Calculated properties

Compound & Space group & Functional & ΔH$_f$ [eV/atom] \\
\hline
TlTbW$_2$O$_8$ & #15 & r2SCAN & -2.6 \\
Hf2V3Mn & R-3m & r2SCAN & -0.1 \\
LaIr$_2$Ge$_4$ & #62 & r2SCAN & -0.6 \\
Sc$_2$HfGa$_5$ & #107 & r2SCAN & -0.6 \\
GdYN$_2$ & #166 & r2SCAN & -1.9 \\
SrAl$_{12}$ & #139 & r2SCAN & 0.0 \\
Pd$_2$BiTe & #187 & r2SCAN & -0.4 \\
Li$_4$Ra$_3$P$_4$ & #71 & r2SCAN & -0.9 \\